compound	system	method	remark	result
a-HfO2 (6.7 OH/nm²)	reaction O-H* + Hf(OiPr)4 → O-Hf(OiPr)3* + iPrOH (Hf(OiPr)4 = tetraisopropoxohafnium) at a full inhibitor layer of bis(dimethylamino)dimethylsilane (bound by SiMe2(NMe2)2 + H* → SiC4H12N* + C2H7N; 1.7 per nm²), less one molecule per cell,, lateral cell area: 1.19 nm²	rev-vdW-DF2//r2SCAN+rVV10	not checked against measurements; crowded by its periodic images; one patch of a glass that a learned potential made	energy barrier with respect to the adsorbed state 0.33 eV
TiN(111), with a full layer of O in the places of the next N, and H on one O in three, carrying the product of O-H* + RuCpEt(CO)2 → O-RuEt(CO)2* + CpH	reaction RuEt(CO)2* + H2 → RuH(CO)2* + C2H6, lateral cell area: 0.93 nm²	optB88-vdW//r2SCAN+rVV10	not checked against measurements; a higher saddle may lie on the way; the precursor's own reaction is doubtful	energy barrier with respect to the adsorbed state 1.36 eV; ΔETS (vs. separated reactants) 1.22 eV